DFT results

## InGaZnO4 with an amorphous structure, Zn atom (with a share of the trapped electrons; neighbours O at 1.91 and 1.93 Å; nearest metal In at 2.62 Å; 4.95 Å from the defect) at interstitial H (charge -1; as a hydroxyl; nearest metals In at 2.6 Å, Zn at 2.6 Å, Ga at 2.7 Å, Ga at 2.8 Å and In at 3.0 Å)
LAK on r²SCAN geometries results
remark: such values missed their lab check; a learned potential made the glass; metals trap two of the electrons, and in HSE06 such forms are almost never as stable as charge +1; includes a lasting rearrangement of the glass
quadrupole coupling C_Q of ⁶⁷Zn: 41.6 MHz
field-gradient asymmetry η: 0.15

## amorphous SiO2 with 4.1 OH per nm², band of the Si-O stretch of OH bonded to Si (mixed with the motion of the slab's own bonds; the lower in wavenumber of 2 such; one mode per cell) at the reacting site before the step O-H* + SiCl4 → O-SiCl3* + HCl, 1.5 nm² cell
PBEsol results
remark: such values missed their lab check in r2SCAN+rVV10; one small patch, and a learned potential made the glass; less sure, as it couples to atoms that were held
harmonic wavenumber: 899 cm-1